## rhombohedral tin telluride, temperature: 300, bands: hse06, carriers: holes, doping: 19
perturbation theory (r2SCAN) results
ion-clamped dielectric constant passed to AMSET: 36.2

## Sn4S5 [I4/m]
r2SCAN results
shear modulus μ: 21 GPa
elastic modulus (E): 56 GPa

## (0 0 1)-oriented ZrPo₃ surface [P2₁/m, #11]
r2SCAN+rVV10 results
E_surf: 0.2 J m-2

## OsIrAl₂ [Fm3̄m, #225], spin-orbit: if heavy
derived from the Boltzmann equation for a metal (on r2SCAN's electron-phonon coupling, with PBEsol's spin-orbit correction) results
electron thermal conductivity ke at T = 300 K: 97.00 W/(m·K)

## Ag3Ir7S12 [P-31m], no spin
HSE06 results
formation energy per atom: -0.4 eV per atom

## (101̄2)-oriented LiAgCo₂O₄ surface [P6₃/mmc, #194], without spin polarization
r2SCAN+U results
E_surf: 1.7 J m-2

## SiS₂ (silicon disulfide) [P4/nmm, #129]
HSE06 results
calculated minimum vertical gap between the valence and conduction bands: 4.17 eV

## Ca₃Sc₂S₅ [C2/m, #12]
r2SCAN+rVV10 results
calculated band gap Eg: 0.0 eV

## GeN [Cmc2₁, #36], temperature: 300
r2SCAN results
κL,c(300 K) from DFT (r2SCAN) + phonon BTE: 51.49 W/(m·K)

## (0 1 0)-oriented K₂GeH₂ surface [P1̄, #2]
r2SCAN results
E_surf: 0.1 J m-2

## (SF₃)(BF₄) (trifluorosulfonium tetrafluoroborate) [P23, #195], without spin polarization
r2SCAN+rVV10 results
formation energy per atom: -2.4 eV per atom
measured: (SF3)(BF4) (phase not stated): formation enthalpy -2025 kJ/mol (298 K)

## Li₂Cu₂ScTe₄ [P3̄m1, #164], gap: HSE06, wavelength: 248, period: 100, width: 30, height: 150
r2SCAN, with independent particles results
thin-film refractive index (n) at λ = 248 nm: 2.50
extinction coefficient κ of the film at a wavelength of 248 nm: 2.12

## (2 1 1)-oriented Gd₂Mn₂O₇ surface [Fd3̄m, #227]
r2SCAN results
E_surf: 1.8 J m-2

## IrBi₂ [P2₁/c, #14]
r2SCAN results
volume-normalized absorption cross-section of a small spherical particle in water, averaged over λ = 400–700 nm: 8.1 μm² per μm³

## Li₃MgGeP₃ [C222₁, #20]
r2SCAN results
ρ: 2.42 g/cm^3
energy relative to the most stable decomposition products: 89 meV/atom
cohesive energy per atom: 3.12 eV per atom

## Al2N3H3 [Cmc21]
an optimally tuned hybrid results
calculated band gap Eg: 6.1 eV